First-principles data

the conversion of surface-bound CH₃OH to surface-bound CH₂OH and one H adatom on Mo(110) with acac preadsorbed at an areal density of 2.3 nm⁻² (1.75 nm² cell, acac: acetylacetonate) was studied in harmonic transition-state theory on rev-vdW-DF2 (remark: this method missed its lab check on clean surfaces' barriers; the layer has a lower arrangement that the search missed; the barrier may be too high, as the path starts above the reactants' lowest state; any barrier to entering the layer is left out), where its log10 of the reaction probability per collision from the gas (300 °C, if the layer doesn't block it) equals -5.6.
Within harmonic transition-state theory on optB88-vdW//rev-vdW-DF2, the reaction MoF5* → MoF4* + F* on Si-terminated tetragonal MoSi2(112) precovered with 19.4 Mo per nm² (1.24 nm² cell) (remark: the same calculation in rev-vdW-DF2 missed its lab check on clean surfaces' barriers; the surface itself rearranges; the barrier may be far too high, as the top wasn't joined to the reactant; no saddle, as the path falls straight to the products; may be too fast, as any rise to the separated fragments isn't counted; further bonds break past the saddle) is found to have a log10 of the reaction probability per collision from the gas (300 °C) of 0.0.
the reaction Cu(hfac)(cod)* → Cu(CF3C(O)CC(CF3)O)(cod)* + H* on Al-terminated θ-CuAl2(001) precovered with 1.6 hfac per nm² (1.83 nm² cell, cod: 1,5-cyclooctadiene, hfac: hexafluoroacetylacetonate) was studied in harmonic transition-state theory on RPBE//rev-vdW-DF2 (remark: the surface itself rearranges; the layer rearranges into a higher form than its reference, and a lower one may exist; may be too fast, as any rise to the separated fragments isn't counted), where its log10 of the reaction probability per collision from the gas (300 °C, if the layer doesn't block it) equals -30.0.
Within harmonic transition-state theory on r2SCAN+rVV10//rev-vdW-DF2, the reaction HCOOH* → HCOO* + H* on Ru(10-15) precovered with 1.2 dmpd per nm² (1.69 nm² cell, dmpd: 2,4-dimethylpentadienyl) (remark: the same calculation in rev-vdW-DF2 missed its lab check on clean surfaces' barriers; any barrier to entering the layer is left out) is found to have a log10 of the reaction probability per collision from the gas (300 °C, if the layer doesn't block it) of 0.0.
Al(CH₃)₃* → Al(CH₃)₂* + CH₃* on Cl-precovered, Al-terminated Al₃Ta(110) (8.6 Cl/nm²) (slab cell with a surface area of 1.4 nm²) was studied in harmonic transition-state theory on r2SCAN+rVV10//rev-vdW-DF2 (remark: the same calculation in rev-vdW-DF2 missed its lab check on clean surfaces' barriers; the layer has a lower arrangement that the search missed; the surface itself rearranges; counts from the reactant's rearranged layer; the top may be too high, as its layer is in a higher form than the reactant's; may include a further rebuilding of the surface; any barrier to entering the layer is left out; only an estimate, as no saddle converged), where its log10 of the reaction probability per collision from the gas (300 °C, if the layer doesn't block it) equals -7.2.
CH₃CH(CH₃)OH* → CH₃C(CH₃)OH* + H* on Ir(111) with 1.9 hfac ligands per nm² preadsorbed (1.61 nm² cell, hfac: hexafluoroacetylacetonate) was studied in harmonic transition-state theory on r2SCAN+rVV10//rev-vdW-DF2 (remark: the same calculation in rev-vdW-DF2 missed its lab check on clean surfaces' barriers; the barrier may be too low, as DFT didn't follow the whole path; any barrier to entering the layer is left out; may be too fast, as any rise to the separated fragments isn't counted), where its log10 of the reaction probability per collision from the gas (300 °C, if the layer doesn't block it) equals 0.0.
Within harmonic transition-state theory on RPBE//rev-vdW-DF2, the reaction Si2Cl6* → 2 SiCl3* on Si-terminated CoSi2(111) precovered with 1.3 iPr-amd per nm² (1.49 nm² cell, iPr-amd: N,N'-diisopropylacetamidinate) (remark: only an estimate, as no saddle converged; may be too fast, as any rise to the separated fragments isn't counted) is found to have a log10 of the reaction probability per collision from the gas (300 °C, if the layer doesn't block it) of -36.9.
Within harmonic transition-state theory on r2SCAN+rVV10//rev-vdW-DF2, SiH₃N(CH₃)₂* → N(CH₃)₂* + SiH₃* on the (111) face of NiSi, Ni/Si-terminated, with 1.7 CH₂CHCH₂ nm⁻² preadsorbed (slab cell with a surface area of 1.16 nm²) (remark: the same calculation in rev-vdW-DF2 missed its lab check on clean surfaces' barriers; may be too fast, as any rise to the separated fragments isn't counted) is found to have a log10 of the reaction probability per collision from the gas (300 °C, if the layer doesn't block it) of 0.0.
the decomposition of surface-bound RhCl(PF₃)₂ to surface-bound Rh(PF₃)₂ and Cl on Rh(111) with 5.1 coadsorbed C₂H₅ per nm² (slab cell with a surface area of 1.57 nm²) was studied in harmonic transition-state theory on RPBE//rev-vdW-DF2 (remark: the barrier may be too high, as the path starts above the reactants' lowest state; no saddle was found on the path; may be too fast, as any rise to the separated fragments isn't counted), where its log10 of the reaction probability per collision from the gas (300 °C, if the layer doesn't block it) equals -18.2.
Al(CH₃)₂Cl(a) → Al(CH₃)Cl(a) + CH₃(a) on Al-terminated Al₃Ti(110) with 3.6 adsorbed CH₃CH(CH₃)O per nm² (slab cell with a surface area of 1.4 nm²) was studied in harmonic transition-state theory on optB88-vdW//rev-vdW-DF2 (remark: the same calculation in rev-vdW-DF2 missed its lab check on clean surfaces' barriers; the layer rearranges into a higher form than its reference, and a lower one may exist; no saddle, and the path may rise further; may be too fast, as any rise to the separated fragments isn't counted), where its log10 of the reaction probability per collision from the gas (300 °C, if the layer doesn't block it) equals -2.1.
the dissociation of adsorbed SiH₂Cl₂ into adsorbed SiH₂Cl and Cl on Br-covered, Si-terminated tetragonal WSi₂(112) (6.4 Br nm⁻²) (slab cell with a surface area of 1.24 nm²) was studied in harmonic transition-state theory on optB88-vdW//rev-vdW-DF2 (remark: the same calculation in rev-vdW-DF2 missed its lab check on clean surfaces' barriers; the layer has a lower arrangement that the search missed; the surface itself rearranges), where its log10 of the reaction probability per collision from the gas (300 °C, if the layer doesn't block it) equals -18.2.
the reaction Al(C2H5)2(Cp)* → Al(C2H5)(Cp)* + C2H5* on Al/Ru-terminated RuAl(110) was studied in harmonic transition-state theory on rev-vdW-DF2 (remark: this method missed its lab check on barriers), where its log10 of the reaction probability per collision from the gas (300 °C) equals 0.0.
Within harmonic transition-state theory on RPBE//rev-vdW-DF2, the reaction SiH2Cl2* → SiHCl2* + H* on Si-terminated TaSi2(10-12) precovered with 9.2 Cl per nm² (1.53 nm² cell) (remark: the layer has a lower arrangement that the search missed; the barrier may be too high, as the path starts above the reactants' lowest state; the surface itself rearranges; counts from the reactant's rearranged layer; the top may be too high, as its layer is in a higher form than the reactant's; may include a further rebuilding of the surface; the layer is metastable) is found to have a log10 of the reaction probability per collision from the gas (300 °C, if the layer doesn't block it) of -34.3.
Within harmonic transition-state theory on RPBE//rev-vdW-DF2, SiH₂Br₂* → SiHBr₂* + H* on the Sc/Si-terminated ScSi(010) surface (lattice constants c < a < b) (remark: it probably has a faster way to split; further bonds break past the saddle) is found to have a log10 of the reaction probability per collision from the gas (300 °C) of 0.0.
Within harmonic transition-state theory on r2SCAN+rVV10//rev-vdW-DF2, the reaction RhCl(CO)2* → RhCl(CO)* + CO* on Si-terminated MnP-type RhSi(011) (axes b < a < c) precovered with 20.2 Rh per nm² (slab cell with a surface area of 1.58 nm²) (remark: the same calculation in rev-vdW-DF2 missed its lab check on clean surfaces' barriers; the surface itself rearranges; may be too fast, as any rise to the separated fragments isn't counted) is found to have a log10 of the reaction probability per collision from the gas (300 °C) of 0.0.